Simulation summary

According to the RPA on a second structure type (on r2SCAN's orbitals), tetragonal TlCuSe₂ (No. 122) has an E_rel (α-NaFeO₂ type, RPA) of 90 meV/atom and an unsigned energy difference vs. the polymorph isostructural with α-NaFeO₂ (RPA) of 90 meV/atom. According to r2SCAN meta-GGA, monoclinic Ca₂ZnGa₃ (No. 8) has a B0 of 56 GPa. According to r2SCAN meta-GGA, the (111) surface of L12 ZrIr₃ (No. 221) has a work function of 4.70 eV. According to DD-r2SCANH with spin-orbit coupling, monoclinic ditellurium pentoxide (Te₂O₅) (No. 4) has a difference between the lowest direct and fundamental band gaps (E_dir − Eg) in DD-r2SCANH of 0.20 eV.